With HSE06+D3, we obtain for triclinic Cl1 F1 O3 Te2 (space group P1) a calculated band gap of 4.10 eV.
Calculations on Ba3SiO5 (space group P-43m) with DFT-HSE06 yield a calculated band gap of 4.44 eV.
Calculations on rhombohedral Al4 Ir1 Ni2 Rh1 (space group R-3m) with vdW-DF2 yield a calculated band gap of 0.00 eV.
Calculations on tetragonal Pb1 Se1 Sn4 Te4 (space group I4/mmm) with DFT-HSE06 yield a calculated band gap of 0.15 eV.